When a Si atom (in Cl5Si2; bonded to 2 Cl and Si, and to Si of the surface) of the adsorbed product of the step Si-H* + Si2Cl6 → Si-Si(SiCl3)Cl2* + HCl (SiCl3 = trichlorosilyl) on Si(100)-(2×1):H with H–Si–Si–H dimers (adsorbate coverage of 0.85 per nm²) is calculated with r2SCAN ΔSCF on r2SCAN+rVV10 geometries (remark: its lab check passed, but had no case like this; the product may have lower forms), the binding energy Eb of the silicon 2p3/2 level with respect to the vacuum level of the surface without adsorbates (calibrated to one measured line) is 106.29 eV, the Si 2p3/2 relative binding energy (substrate line set to zero) is 2.44 eV, the Si 2p3/2 XPS shift due to initial-state effects, measured from the substrate's own peak is 1.70 eV and the final-state relaxation term in BE(Si 2p3/2) − BE(substrate Si 2p3/2) is 0.74 eV.

We ran HSE06 ΔSCF on r2SCAN+rVV10 geometries on a surface Si atom (bonded to H and 3 O; 1.4 Å below the adsorbate-free surface's top heavy atom) beside reacted SiH3(NiPr2) (split into C6H16NSi (on O) and H (on Si)) on dried amorphous SiO2, with strained, exposed Si and 1.4 free OH per nm² (coverage 0.69 per nm²) (remark: its lab check passed, but had no case like this; one small patch, and a learned potential made the glass; the surface is metastable, as it has a lower form; other products may be lower) and found that its binding energy Eb of the silicon 2p3/2 level with respect to the vacuum level of the surface without adsorbates (calibrated to one measured line) is 108.50 eV and its Si 2p3/2 relative binding energy (substrate line set to zero) is -0.35 eV.